Simulation summary

| Formula | Space group | Theory | Field gradient Vzz (Ba) [×10²¹ V/m²] | Field gradient's asymmetry (Ba) | Quadrupole coupling size (Ba) [MHz] | Highest NQR line (Ba) [MHz] | Field gradient Vzz (Sb) [×10²¹ V/m²] | Field gradient's asymmetry (Sb) |
|---|---|---|---|---|---|---|---|---|
| BaNi5Sb2 | Immm | r2SCAN | -4.40 | 0.16 | 25.1 | 12.6 | -12.8 | 0.30 |